DFT-PBEsol gives a neutral Ti interstitial in Pb2ZrTiO6 (Pm) (30-atom cell, from the pure elements) a formation enthalpy of 1.34 eV. WC gives a neutral Ni vacancy in MnNiF4 (Cmmm) (24-atom cell, from the pure elements) (remark: doubtful: it includes the strain energy of another functional's geometry) a formation enthalpy of 0.74 eV. DFT-PBEsol predicts that a neutral vacancy on the gallium sublattice (V_Ga) in GaNi3Mg2 (#166) (24-atom supercell, referenced to the pure elements) has a formation enthalpy of 2.80 eV. DFT-r2SCAN gives a neutral hydrogen interstitial defect (H_i) in AlGaIn4P6 (#6) (24-atom supercell, referenced to the pure elements) (remark: doubtful: it includes the strain energy of another functional's geometry) a formation enthalpy of 1.74 eV. DFT (LDA) predicts that a neutral vacancy on the oxygen sublattice (V_O) (next to 2 Zr) in ordered Hf0.5Zr0.5O2 (#115) (24-atom supercell, referenced to the pure elements) (remark: doubtful: it includes the strain energy of another functional's geometry) has a formation enthalpy of 6.64 eV. SevenNet-l3i5+D3(BJ) (machine-learned potential) predicts that a neutral Sc vacancy in YScInN3 (Pmmm) (24-atom cell, from the pure elements) has a formation enthalpy of 7.67 eV. DFT-PBEsol gives a neutral vacancy on the silicon sublattice (V_Si) (4-fold site) in AuSrSi3 (#107) (biaxially strained by +0.75% in the (001) plane (ordered-cell indices), supercell of 25 atoms, chemical potentials of the pure elements) a formation enthalpy of 0.75 eV. DFT-PBE predicts that a neutral vacancy on the silicon sublattice (V_Si) in Si2GeO6 (#5) (36-atom supercell, referenced to the pure elements) has a formation enthalpy of 14.03 eV. PET-OMat-S (machine-learned potential) predicts that a neutral H vacancy in KH2N (P21/m) (32-atom cell, from the pure elements) has a formation enthalpy of 2.49 eV. r2SCAN+rVV10 predicts that a neutral vacancy on the hafnium sublattice (V_Hf) in ordered Hf0.5Ti0.5Te2 (#164) (24-atom supercell, referenced to the pure elements) has a formation enthalpy of 4.86 eV. r2SCAN+D4 predicts that a neutral O vacancy (next to 6 Mg) in MgZnO2 (R-3m) (32-atom cell, from the pure elements) has a formation enthalpy of 7.46 eV. MACE-MPA-0+D3(BJ) (machine-learned potential) predicts that a neutral vacancy on the gallium sublattice (V_Ga) in zincblende gallium phosphide (#216) (P-rich environment, 32 atoms per supercell) has a formation enthalpy of 1.84 eV. DFT-PBE predicts that a neutral In-on-Al antisite (site 1 of 2) in ScInAl2N4 (P2/m) (32-atom cell, from the pure elements) has a formation enthalpy of 3.80 eV. DFT-PBEsol predicts that a neutral Zn-on-Pd antisite (site 2 of 2) in Pd6ZnHg (P-6m2) (24-atom cell, from the pure elements) (remark: doubtful: it includes the strain energy of another functional's geometry) has a formation enthalpy of -0.92 eV. DFT-PBEsol predicts that a neutral C vacancy (next to 6 W) in TaW2C3 (P-6m2) (24-atom cell, from the pure elements) has a formation enthalpy of 2.22 eV. PET-OMAD-S (machine-learned potential) predicts that a neutral N vacancy in ZrN (P63/mmc) (36-atom cell, Zr-rich) has a formation enthalpy of -0.57 eV. PET-OMat-S (machine-learned potential) predicts that a neutral bismuth interstitial (Bi_i) in half-Heusler BiNiY (24-atom supercell, referenced to the pure elements) has a formation enthalpy of 4.46 eV. PBEsol+D3(BJ) predicts that a neutral Al interstitial in Al2GaP3 (P3m1) (24-atom cell, from the pure elements) (remark: doubtful: it includes the strain energy of another functional's geometry) has a formation enthalpy of 2.95 eV. MACE-MPA-0 (machine-learned potential) gives a neutral lithium interstitial defect (Li_i) in In2CaAs2 (#194) (30-atom supercell, referenced to the pure elements) a formation enthalpy of -0.42 eV. r2SCAN+rVV10 predicts that a neutral tungsten antisite on the sulfur site (W_S) (site 2 of 3) in WTaS3Te (#156) (24-atom supercell, referenced to the pure elements) (remark: doubtful: it includes the strain energy of another functional's geometry) has a formation enthalpy of 4.65 eV. revTPSS predicts that a neutral B interstitial in MoW2N3 (R32) (24-atom cell, from the pure elements) (remark: doubtful: it includes the strain energy of another functional's geometry) has a formation enthalpy of 3.58 eV. PET-OMAD-S (machine-learned potential) gives a neutral vacancy on the silicon sublattice (V_Si) (site 3 of 5) in Ge7Si5 (#146) (Ge-rich environment, 24 atoms per supercell) a formation enthalpy of 2.62 eV. DFT-r2SCAN predicts that a neutral cobalt interstitial (Co_i) in Ni2CoRuSi8 (#123) (24-atom supercell, referenced to the pure elements) (remark: doubtful: it includes the strain energy of another functional's geometry) has a formation enthalpy of -0.25 eV. DFT-r2SCAN gives a neutral vacancy on the boron sublattice (V_B) (site 2 of 2) in NiFeB2 (#38) (24-atom supercell, referenced to the pure elements) (remark: doubtful: it includes the strain energy of another functional's geometry) a formation enthalpy of 0.92 eV.